First-principles data

* boundary diffusion of Ta in hcp Ru along the (11-21)[1-100] symmetric tilt boundary: RPBE (remark: the same calculation in r2SCAN missed its lab check) migration barrier of the Ta_Ru–V_Ru complex in the [1-100] direction 1.46 eV, migration barrier of the Ta_Ru–V_Ru complex in the [11-2-6] direction 1.46 eV